DFT results

formula	space group	system	theory	remark	result
(001)-oriented orthorhombic Si<sub>2</sub>V surface	Ccce, orthorhombic	-	DFT (r2SCAN)	-	surface energy 2.2 J m⁻²
orthorhombic B<sub>6</sub>LiSiZn	Cmce, orthorhombic	-	DFT (r2SCAN)	-	magnetic moment 0.0 Bohr magnetons per atom
tetragonal Al<sub>2</sub>As<sub>4</sub>SnZn	I-4, tetragonal	temperature: 300	r2SCAN+rVV10	-	lattice thermal conductivity κ<sub>L</sub> in the c direction at 300 K from the phonon BTE with the r2SCAN functional 20.12 W m⁻¹ K⁻¹
cubic Al<sub>3</sub>InN<sub>4</sub>	P-43m, cubic	-	DFT (r2SCAN)	-	r2SCAN high-frequency relative permittivity 4.88
rhombohedral Ag<sub>3</sub>Cu<sub>3</sub>Te<sub>8</sub>V<sub>2</sub>	R3m, rhombohedral	temperature: 600, carriers: electrons, doping: 19	DFT (r2SCAN)	-	P-wave modulus (AMSET input) 43 GPa
trigonal NbNdO<sub>6</sub>Ti	P3, trigonal	-	r2SCANh	4f levels left out	calculated minimum direct energy gap 4.93 eV; bandgap calculated with spin–orbit coupling (SOC) 4.92 eV
monoclinic SbTe<sub>4</sub>Y	Pm, monoclinic	-	optB86b-vdW	-	ΔH<sub>f</sub> -0.6 eV per atom
cubic BaO<sub>3</sub>Sn	Pm-3m, cubic	-	phonons at Γ and the response to a field (r2SCAN)	-	zero-frequency dielectric constant ε(0) given to AMSET 18.3; effective polar-optical-phonon (POP) energy 56 meV